First-principles data

Within HSE06, the (110) CdSn$_3$Te$_4$ surface in P4/mmm, No. 123 (film thickness 12.4 Å) (remark: doubtful) is found to have an electron affinity of 4.10 eV.
Within AM05, the (11$\bar{2}$0) LaYAsSb surface in R3m, No. 160 (film thickness 6.5 Å) is found to have an electron affinity of 3.25 eV.
Within HSEsol, the (010) monoclinic Cu$_2$SiS$_3$ surface (film thickness 16.6 Å) is found to have an electron affinity of 4.51 eV.
Within HSEsol, the (100) surface of Cu2GeS2Te in Imm2 (7.8 Å film) is found to have an electron affinity of 4.50 eV.
Within mBEEF, a two-dimensional (2D) nanosheet of SnSSe in C2/c, No. 15 (thickness 1 layer) is found to have an electron affinity of 5.25 eV.
Within PBEsol, the (110) Cs$_2$MnBr$_6$ surface in Fm$\bar{3}$m, No. 225 (film thickness 11.2 Å) is found to have an electron affinity of 5.47 eV.
Within r2SCAN+rVV10, the (11$\bar{2}$0) ordered Cd$_{0.5}$Hg$_{0.5}$Te surface in P3m1, No. 156 (film thickness 11.5 Å) is found to have an electron affinity of 4.15 eV.
Within HSE06, the (11-20) surface of Ga4BAs4Sb in R3m (5.9 Å film) is found to have an electron affinity of 4.34 eV.
the (110) Cs$_3$BP$_2$ surface in C2/c, No. 15 (film thickness 13.2 Å) was studied in HSE06, where its electron affinity equals 1.02 eV.
Within r2SCAN, the (11$\bar{2}$0) Na$_2$CdSTe surface in P3m1, No. 156 (film thickness 6.8 Å) is found to have an electron affinity of 2.85 eV.
Within LDA, the (11-20) surface of CsGaBiH in P3m1 (11.3 Å film) is found to have an electron affinity of 2.75 eV.
The (100) surface of In4AlPSb4 in Imm2 (6.7 Å film) was studied in HSE06, where its electron affinity equals 4.32 eV.
As substituting for Sb (5-fold site) in a sheet of InSb2S4F (1 in 8) was studied in r2SCAN (remark: doubtful), where its electron affinity equals 4.04 eV.
Within r2SCAN+rVV10, the (001) UPb$_2$TeO$_8$ surface in P2$_1$/c, No. 14 (film thickness 7.9 Å) is found to have an electron affinity of 4.14 eV.
the (001) ordered Ga$_{0.4}$Al$_{0.6}$N surface in C2/m, No. 12 (film thickness 9.2 Å) was studied in HSEsol, where its electron affinity equals 2.63 eV.
The (110) surface of Cs2MnCl6 in Fm-3m (10.7 Å film) was studied in HSE06, where its electron affinity equals 5.52 eV.